HSE06@PBE predicts that the (010) surface of SnSiO4 (space group Cmmm) (12.9 Å film) has a CBM depth below vacuum of 5.17 eV.
GGA-PBE gives the (100) surface of HfZrS4 (space group I-4m2) (5.1 Å film) a CBM depth below vacuum of 4.95 eV.
DFT-LDA gives a (110) film of InSb (about 14 Å thick) a CBM depth below vacuum of 4.18 eV.
r2SCAN+rVV10 gives a (110)-oriented rock-salt PbSe surface (13.2 Å film) a CBM depth below vacuum of 3.61 eV. When PbSe (Fm-3m) is measured, the electron affinity is 4.2 eV.